Within r²SCAN, the tetragonal CoTi4Zn3(1 1 0) surface (#123) (4.3 Å thick) (remark: doubtful) is found to have a surface formation energy of 1.8 J m⁻².

Within MACE-MPA-0 (machine-learned potential), the cubic CoNiSnZr(1 1 0) surface (#216) (8.8 Å thick) is found to have a surface formation energy of 1.4 J m⁻².

Within r²SCAN, the rhombohedral BiLa2Te(11-20) surface (#166) (6.9 Å thick) is found to have a surface formation energy of 0.9 J m⁻².

the monoclinic O3SrTc(1 0 0) surface (#12) (12.2 Å thick) was studied in HSE, where its surface formation energy equals 0.4 J m⁻².

the tetragonal NbSiY(1 0 0) surface (#129) (11.9 Å thick) was studied in HSE (remark: doubtful: it includes the strain energy of another functional's geometry), where its surface formation energy equals 1.9 J m⁻².

Within r²SCAN, the (010) surface of Ca2MgWO6 (P21/c) (11.1 Å film) is found to have a surface formation energy of 1.5 J m⁻².

the cubic AuInSb(1 1 0) surface (#216) (9.4 Å thick) was studied in HSE (remark: doubtful: it includes the strain energy of another functional's geometry), where its surface formation energy equals 0.4 J m⁻².

Within GGA-PBEsol, the orthorhombic AlCuNi2(1 1 0) surface (#47) (4.1 Å thick) is found to have a surface formation energy of 1.9 J m⁻².

the rhombohedral trinickel diselenide(10-10) surface (#155) (8.6 Å thick) was studied in HSEsol (remark: doubtful: it includes the strain energy of another functional's geometry), where its surface formation energy equals 1.0 J m⁻².

Within PET-MAD-S 1.6 (machine-learned potential), the cubic AgF6Te(0 0 1) surface (#225) (8.6 Å thick) is found to have a surface formation energy of 0.1 J m⁻².

Within LDA, the (010) surface of VNiGe (P21/m) (6.1 Å film) (remark: doubtful: it includes the strain energy of another functional's geometry) is found to have a surface formation energy of 2.5 J m⁻².

Within BLYP, the pseudobrookite-type O5Sc2Ti(0 0 1) surface (20.0 Å thick) (remark: doubtful: it includes the strain energy of another functional's geometry) is found to have a surface formation energy of 1.1 J m⁻².